Crystal & System & Functional & Remark & Result \\
\hline
underdense amorphous InGaZnO$_4$ of density 5.53 g/cm³ & O atom (bonded to 1 In, 1 Ga and 2 Zn; to 1 Ga and 2 Zn without the defect; 3.56 Å from the defect) at an O vacancy (charge +2; the missing O was bonded to 1 In, 2 Ga and 1 Zn; nearest metals In at 2.4 Å, Ga at 2.5 Å, Zn at 2.5 Å, Ga at 2.7 Å and Ga at 3.3 Å) & DFT (r2SCAN) & such values missed their lab check; a learned potential made the glass & ¹⁷O quadrupolar coupling constant C_Q 4.87 MHz; electric field gradient asymmetry parameter 0.66 \\
methylated amorphous SiO2 (a model of SiOCH), with 2.8 Si-CH3 and 1.4 OH per nm² & reaction PhPO3H2 → C6H6O3P* + H* (by O-H scission, opening one of the surface's Si-O bonds; PhPO3H2 = phenylphosphonic acid), 1.45 nm² cell, gas at 10 Pa & transition-state theory on r²SCAN+rVV10 & this method missed its lab check on sticking probabilities; a lower path may exist; one patch of a glass that a learned potential made; the slab may have a lower form; with estimated vibrations & log10 of the pre-exponential factor for the reaction from the adsorbed state in s⁻¹ at 250 °C 12.8; log10 of the rate constant from the adsorbed state in s⁻¹ at 250 °C -3.8 \\